DFT results

formula; system; theory; remark; core-level C 1s binding-energy shift (relative to C bonded to 3 H and C in gaseous APTES) [eV]; initial-state part of the C 1s shift (relative to C bonded to 3 H and C in gaseous APTES) [eV]; final-state (screening) part of the C 1s shift (relative to C bonded to 3 H and C in gaseous APTES) [eV]
α-cristobalite SiO2(101) with 4.9 single silanols per nm²; "C atom (in a molecule with no bond to the surface; bonded to 3 H and C; one of 3 alike) of intact adsorbed (3-aminopropyl)triethoxysilane, coverage 0.61 per nm²"; r²SCAN ΔSCF on r²SCAN+rVV10 geometries; not checked against measurements; -0.07; 0.62; -0.69